Calculated properties

AlCl₃ on aluminum-terminated D0₂₃-structured ZrAl₃(110) by rev-vdW-DF2 (remark: this method missed its lab check on binding energies) -> harmonic free energy of adsorption at 10 Pa (200 °C) -0.96 eV, harmonic free energy of adsorption at 10 Pa (300 °C) -0.71 eV, harmonic free energy of adsorption at 10 Pa (400 °C) -0.47 eV
adsorbed HCOOH on Pt(111) by r2SCAN+rVV10//rev-vdW-DF2 (remark: the same calculation in rev-vdW-DF2 missed its lab check on binding energies) -> harmonic free energy of adsorption at 10 Pa (200 °C) 0.37 eV, harmonic free energy of adsorption at 10 Pa (300 °C) 0.62 eV, harmonic free energy of adsorption at 10 Pa (400 °C) 0.86 eV